Simulation summary

With LAK on r2SCAN geometries, we obtain for an O atom (bonded to 2 Ga and 1 Zn; 3.45 Å from the defect) at an O vacancy holding two H (charge +2; as one H on metal and a hydroxyl; the missing O was bonded to 1 Ga and 2 Zn; nearest metals Ga at 1.8 Å, Zn at 2.5 Å, Zn at 2.8 Å, In at 3.1 Å and Ga at 3.7 Å) in low-density amorphous structure of InGaZnO₄ at 4.75 grams per cubic centimetre (remark: such values missed their lab check; a learned potential made the glass) a ¹⁷O QCC (C_Q) of 4.94 MHz.
Calculations on HfCl₄ adsorbed on OH-terminated 4H-SiC(0001), with one OH on each top Si atom (intact molecule, surface coverage 1.02 nm^-2) with r2SCAN+rVV10 (remark: not checked against measurements; an idealized termination) yield an adsorption energy (negative if bound) of -0.44 eV.
Calculations on MgCp2 adsorbed on Si0.5Ge0.5(100)-(2×1), with one Cl on each dimer atom (intact molecule, surface coverage 0.82 nm^-2) with HSE06-D3//r2SCAN+rVV10 (remark: not checked against measurements; one random arrangement of the alloy; at best metastable, as a reacted form is lower in r2SCAN+rVV10) yield an adsorption energy (negative if bound) of -0.52 eV.
Calculations on the reaction O-H* + Ru(tmm)(CO)3 → O-Ru(CO)3(tmm·H)* (Ru(tmm)(CO)3 = tricarbonyl(trimethylenemethane)ruthenium) at a full inhibitor layer of (dimethylamino)dimethyl(3,3,3-trifluoropropyl)silane (bound by SiMe2(C2H4CF3)(NMe2) + H* → SiC5H10F3* + C2H7N; 0.7 per nm²) on amorphous SiO₂ with a methylated surface, used as a model of SiOCH, having 2.8 Si-CH₃ and 1.4 OH per square nanometer (A = 1.45 nm² per cell) with r2SCAN+rVV10 (remark: not checked against measurements; an unconfirmed saddle; one patch of a glass that a learned potential made; the slab may have a lower form) yield an ETS relative to the separated reactants of 1.46 eV, a surface reaction barrier starting from the adsorbed state of 2.06 eV and a transition-state destabilization by the inhibitor (positive if raised), inhibited minus uninhibited surface at their respective best sites of 1.01 eV.